Computed values

With RPBE//r2SCAN+rVV10, we obtain for the removal of one surface atom as SiF4(g) on initially clean Si(100)-p(2×2) with buckled dimers after adsorption of 3.4 HF molecules per nm² (surface area of 1.18 nm² per cell) (remark: not checked against measurements; an upper bound) a lowest-energy removal cost among the sites examined, any ligands taken off the surface of 4.36 eV.